First-principles data

orthorhombic calcium dioxide (space group No. 71)
functional: HISS
bulk modulus B0: 104 GPa

Zn5Cd3Hg2Se2Te8 (space group Pm)
functional: r²SCAN0
remark: doubtful: it includes the strain energy of another functional's geometry
ΔH_mix relative to Cd₄HgSeTe₄ (R3m) and Zn₄HgSeTe₄ (R3m): 3.446 meV/atom

rhombohedral Al₃AuSc₂ (space group No. 166), In incorporated on the Au sublattice (InAu), substitution level 1/8
functional: PET-OMat-S (machine-learned potential)
ΔE_sub: 1.39 eV

Ni2SnAs (space group Pmmn), Ge substituting for Sn, 1 in 8
functional: PBEsol
density of states N(E) averaged over approximately EF ± 0.4 eV: 0.515 states/eV per atom

orthorhombic Ir₄ScLa₂Sb₃ (space group No. 21), Ag incorporated on the Ir sublattice (AgIr) (site 1 of 3), substitution level 1/12
functional: r2SCAN
ΔE_sub: 0.74 eV

trigonal Ag₇Au₂ (space group No. 162)
functional: MACE-MPA-0 (machine-learned potential)
E_f: -0.03 eV/atom

triclinic Al₁₁RhLa (space group No. 2), neutral Rh self-interstitial (Rhᵢ), 26-atom supercell
functional: HSE06
density of states N(E) averaged over approximately EF ± 0.4 eV: 0.299 states/eV per atom

SiC (space group P3m1), Cl substituting for C (site 2 of 5), 1 in 20
functional: PBEsol
remark: doubtful
total spin moment per cell: 0.074 μB
largest single-site spin moment (m_max): 0.001 μB

VRhSb (space group F-43m), (110) surface, 4.2 Å film
functional: LDA
remark: doubtful: it includes the strain energy of another functional's geometry
specific surface energy: 1.58 J m⁻²

tetragonal Ni₂PdSi₃ (space group No. 99), Sn incorporated on the Si sublattice (SnSi) (site 1 of 6), substitution level 1/24
functional: r2SCAN
density of states N(E) averaged over approximately EF ± 0.4 eV: 0.291 states/eV per atom

tetragonal AlPt₂ (space group No. 139), neutral O interstitial (Oᵢ), 27-atom supercell
functional: r2SCAN
density of states N(E) averaged over approximately EF ± 0.4 eV: 0.331 states/eV per atom

(100)-oriented tetragonal Sn₂YMg surface (space group No. 139), 6.8 Å slab
functional: LDA
density of states N(E) averaged over approximately EF ± 0.2 eV: 0.489 states/eV per atom

monoclinic Hf₄SeS₃Te₄ (space group No. 8)
functional: r²SCAN+D3(BJ)
ΔH_mix relative to HfSTe (P2/m) and HfSeTe (P2/m): 1.123 meV/atom

FeAuSb4 (space group P21/c), Pd substituting for Au, 1 in 4
functional: r2SCAN
a: 6.417 angstrom
lattice parameter b: 6.450 angstrom
c-axis length: 6.529 angstrom
average distance from the dopant site to its 6 nearest neighbors: 2.780 angstrom
volume change per atom: -0.820 %

MgBi2Te4 (space group R-3m), sheet, 2 layers
functional: HSE06+D3
ionization potential: 5.26 eV

Mn2CoAl (space group P4mm), (110) surface, 6.0 Å film
functional: BEEF-vdW
remark: doubtful: it includes the strain energy of another functional's geometry
specific surface energy: 1.85 J m⁻²

tetragonal AlGaCu (space group No. 129), neutral missing Ga atom (VGa), 24-atom supercell
functional: PBEsol
density of states N(E) averaged over approximately EF ± 0.4 eV: 0.339 states/eV per atom

monoclinic Al₆GaInSb₈ (space group No. 8)
functional: HSE06
computed band gap: 1.22 eV

tetragonal GaAlTe₅ (space group No. 82)
functional: PBEsol+D3(BJ)
directional harmonic mean hole mass ⟨1/mh*⟩⁻¹: 0.226 mₑ
isotropic shear modulus μ (Hill approximation): 25.12 GPa
aggregate Young's modulus Y (VRH): 61.19 GPa
max. Γ phonon freq. (computed cell): 326.5 cm^-1
ΔH_mix relative to Ga₂Te₅ (I4/m) and Al₂Te₅ (I4/m): 0.928 meV/atom
Poisson's ratio (Hill): 0.218

trigonal InSiTe₃ (space group No. 162), Fe incorporated on the In sublattice (FeIn), substitution level 1/6
functional: r2SCAN
computed largest spacing between adjacent energy levels near the Fermi level: 0.295 eV
computed occupied-unoccupied gap: 0.295 eV

BaMg4Ge2Si (space group P4/mmm), neutral Ge interstitial, 32-atom cell
functional: HSE06
density of states N(E) averaged over approximately EF ± 0.4 eV: 0.172 states/eV per atom

ringwoodite (dimagnesium silicate)
functional: HISS
computed largest spacing between adjacent energy levels near the Fermi level: 8.276 eV
computed occupied-unoccupied gap: 8.276 eV
lab value: Mg2SiO4 (forsterite, Pnma): band gap 8.4 eV (single crystal)

(001)-oriented monoclinic CrLiGe₂O₆ surface (space group No. 15), 5.1 Å slab
functional: HSE06
average nearest-neighbor distance: 1.750 angstrom
distance between the top and bottom atomic planes of the slab: 4.630 angstrom
shortest nearest-neighbor distance: 1.678 angstrom

hexagonal iridium monoboride (space group No. 187)
functional: HSE06
computed band gap: 0.00 eV

TiFeCoSn (space group F-43m), (110) surface, 6.3 Å film
functional: LDA
remark: doubtful
work function Φ: 4.84 eV

hexagonal CuBaSb (space group No. 194), Si incorporated on the Sb sublattice (SiSb), substitution level 1/8
functional: PBEsol
computed occupied-unoccupied gap: 0.000 eV

Ba2Pt6GaGe (space group R-3m), Rb substituting for Ba, 1 in 6
functional: r²SCAN+SOC
density of states N(E) averaged over approximately EF ± 0.4 eV: 0.355 states/eV per atom

MgY4Ga3 (space group P4/mmm), Ag substituting for Mg, 1 in 4
functional: PBEsol
ΔE_sub: -0.55 eV

trigonal Nb₆C₅N (space group No. 162), neutral missing C atom (VC) (site 1 of 3), 36-atom supercell
functional: PBEsol
density of states N(E) averaged over approximately EF ± 0.4 eV: 0.433 states/eV per atom

triclinic ZnPb₅S₅Te (space group No. 1)
functional: HISS
computed largest spacing between adjacent energy levels near the Fermi level: 1.598 eV
computed occupied-unoccupied gap: 1.598 eV

(010)-oriented monoclinic gadolinium scandium oxide surface (space group No. 11), 7.7 Å slab
functional: HSE12s
magnetic moment: 1.40 μB per atom

Ge4SSe2Te, P substituting for Se (site 1 of 2) in a sheet, 1 in 8
functional: r2SCAN
remark: doubtful: it relaxed to a cell whose proportions differ from the given one's by over 8%
work function Φ: 4.84 eV